Relaxed structures from a DFT study of a Ge dangling bond (backed by two Ge and one O) near the interface of GeO2 on Ge(001)

They can include metastable forms and reference structures, such as a clean host or a free molecule. Learned potentials proposed many of the starting structures, and made any amorphous part.

A reaction's end (Ge124H6O63, charge -1, net moment 1 μB), relaxed in r2SCAN:
193
Lattice="11.3532 0 0 0 11.3532 0 0.4811 -0.3806 28.5721" pbc="T T T"
O 4.99 4.818 0.116
H 4.355 9.268 0.073
O 5.759 0.549 0.583
O 3.145 2.82 0.819
O 8.561 8.212 0.783
H 11.112 5.407 1
Ge 7.184 1.353 1.311
Ge 2.013 7.423 1.263
Ge 9.75 9.451 1.314
Ge 1.962 1.641 1.457
Ge 4.259 4.021 1.524
Ge 10.156 4.34 1.53
Ge 3.845 9.149 1.494
Ge 7.438 7.103 1.674
Ge 8.591 11.18 2.642
Ge 2.919 5.631 2.749
Ge 0.187 8.38 2.655
Ge 3.058 11.171 2.703
Ge 0.164 2.742 2.757
Ge 5.899 2.78 2.834
Ge 5.723 8.354 2.86
Ge 8.732 5.585 3.03
Ge 10.055 1.252 4.089
Ge 1.515 9.875 4.142
Ge 4.474 1.251 4.166
Ge 1.534 4.192 4.196
Ge 7.177 9.854 4.172
Ge 7.244 4.16 4.321
Ge 4.384 6.9 4.277
Ge 10.205 7.041 4.269
Ge 3.012 2.729 5.526
Ge 8.7 2.686 5.601
Ge 2.952 8.421 5.577
Ge 8.669 8.46 5.566
Ge 0.107 11.255 5.585
Ge 5.804 5.544 5.715
Ge 0.194 5.585 5.691
Ge 5.849 11.255 5.66
Ge 1.559 1.339 6.963
Ge 10.092 4.141 7.033
Ge 7.263 7.029 7.011
Ge 4.393 9.821 7.017
Ge 10.058 9.848 7.043
Ge 7.279 1.31 7.064
Ge 4.376 4.103 7.067
Ge 1.599 7.011 7.081
Ge 2.97 -0.081 8.387
Ge 0.178 2.741 8.437
Ge 8.665 5.593 8.412
Ge 0.142 8.427 8.45
Ge 5.837 8.421 8.444
Ge 8.679 -0.092 8.497
Ge 5.835 2.721 8.456
Ge 3.01 5.58 8.487
Ge 4.387 1.304 9.845
Ge 7.242 4.19 9.828
Ge 1.583 9.858 9.83
Ge 10.124 1.335 9.885
Ge 1.567 4.159 9.893
Ge 4.447 6.999 9.893
Ge 10.072 6.993 9.863
Ge 7.235 9.838 9.898
Ge 8.69 2.815 11.222
Ge 3.022 8.473 11.249
Ge 0.201 -0.102 11.282
Ge 5.774 -0.1 11.286
Ge 3.01 2.732 11.294
Ge 5.852 5.561 11.306
Ge 11.494 5.591 11.288
Ge 8.66 8.408 11.304
Ge 7.205 1.414 12.567
Ge 1.588 7.057 12.629
Ge 1.62 1.297 12.735
Ge 4.403 4.163 12.735
Ge 10.057 4.194 12.723
Ge 7.245 6.975 12.743
Ge 10.132 9.831 12.681
Ge 4.379 9.858 12.781
Ge 8.627 -0.015 13.882
Ge 11.526 2.74 14.055
Ge 5.872 2.765 14.13
Ge 2.947 5.631 14.067
Ge 5.779 8.376 14.144
Ge 11.559 8.39 14.134
Ge 8.728 5.661 14.203
Ge 2.982 -0.097 14.289
Ge 7.371 9.814 15.29
Ge 10.064 1.267 15.365
Ge 1.276 4.455 15.413
Ge 4.651 1.184 15.616
Ge 7.284 4.187 15.557
Ge 4.27 7.022 15.623
Ge 10.333 6.878 15.658
Ge 1.546 9.789 15.72
H 2.499 3.426 16.053
Ge 9.228 8.889 16.541
Ge 10.884 10.78 16.719
Ge 8.93 2.873 16.794
Ge 5.689 5.495 16.888
Ge 6.108 11.045 16.904
Ge 3.65 2.888 17.111
O 9.998 4.147 17.32
Ge 2.931 8.399 17.27
Ge 11.38 5.298 17.462
O 4.533 4.324 17.618
H 6.955 0.556 17.834
O 6.44 6.451 18.194
O 8.422 8.845 18.155
O 10.849 0.2 18.344
O 8.434 2.115 18.338
Ge 4.693 9.712 18.375
O 2.6 2.477 18.46
O 2.076 7.423 18.57
O 3.991 -0.245 19.233
O 10.663 7.503 19.378
O 6.748 3.883 19.58
Ge 9.191 8.438 19.662
O 5.478 8.738 19.651
O 1.113 9.738 19.689
Ge 8.256 2.989 19.826
Ge 6.368 7.238 19.757
Ge 0.956 7.998 19.8
Ge 11.092 10.811 19.894
Ge 2.636 2.958 20.145
O 9.659 3.964 20.169
O 3.865 4.169 20.375
O 1.135 3.738 20.513
O 7.956 7.522 20.471
O 9.713 9.892 20.498
Ge 5.539 4.412 20.751
Ge 3.996 0.21 20.906
O 5.673 6.139 20.95
O 11.518 0.737 20.971
O 2.887 1.536 21.115
O 8.061 1.9 21.18
O 5.619 0.697 21.339
Ge 10.956 3.873 21.332
O 1.253 7.574 21.473
O 3.517 10.195 21.864
Ge 6.59 1.908 22.13
O 10.869 5.421 22.084
O 5.92 3.528 22.215
O 10.676 2.728 22.611
O 5.694 8.405 22.576
Ge 11.235 1.076 22.66
Ge 0.42 6.722 22.77
O 10.05 -0.033 23.241
Ge 4.417 9.476 23.17
O 3.39 2.842 23.616
O 10.448 7.556 23.608
O 1.289 0.957 23.692
O 7.706 6.413 23.686
O 6.98 1.513 23.765
Ge 6.116 7.162 23.766
O 4.673 6.124 23.934
O 1.705 6.221 23.851
H 3.916 3.539 24.028
O 3.217 8.601 24.087
O 5.006 10.816 24.131
Ge 3.18 6.908 24.529
Ge 2.092 2.22 24.601
Ge 9.236 6.717 24.595
O 7.904 10.335 24.607
Ge 6.541 0.078 24.654
Ge 9.501 -0.293 24.89
O 0.959 3.515 24.87
O 10.022 5.223 25.064
O 6.021 8.213 25.178
O 10.443 9.767 25.558
H 9.47 0.966 25.731
O 2.803 1.516 26.032
Ge 11.202 4.285 25.962
O 8.726 7.608 26.026
O 6.393 0.654 26.297
O 3.074 6.651 26.252
O 1.666 10.211 26.445
Ge 7.085 7.994 26.536
O 10.335 2.986 26.771
O 0.461 7.714 26.811
Ge 11.515 9.426 26.867
Ge 2.638 0.143 27.087
O 0.814 5.088 27.183
O 6.377 6.596 27.293
Ge 1.713 6.604 27.399
O 4.174 10.733 27.443
O 6.914 9.449 27.492
O 8.097 4.349 27.646
Ge 5.912 10.91 27.563
Ge 9.328 3.213 28.208
O 10.818 9.875 28.41
O 1.769 0.637 28.518
O 8.564 1.642 28.502
Ge 6.934 5.402 28.457
